DFT results

formula & space group & theory & remark & ΔH$_{mix}$ relative to LaYNb$_2$O$_8$ (C2) and LaYTa$_2$O$_8$ (C2) [meV atom⁻¹] \\
\hline
LaYTaNbO8 & C2 & r²SCAN+rVV10 & doubtful: it includes the strain energy of another functional's geometry & 0.413 \\